First-principles data

| Crystal | Symmetry | System | Theory | Result |
|---|---|---|---|---|
| F6OsRb2 | Fm-3m, cubic | (111)-oriented surface, t_film = 14.9 Å | r²SCAN+D3(BJ)-ATM | maximum spin magnetic moment on a single atom 1.204 Bohr magnetons |
| Ta2TiW8 | C2/m, monoclinic | (001)-oriented surface, t_film = 13.7 Å | HSE06 hybrid DFT | calculated bandgap energy 0.0 eV |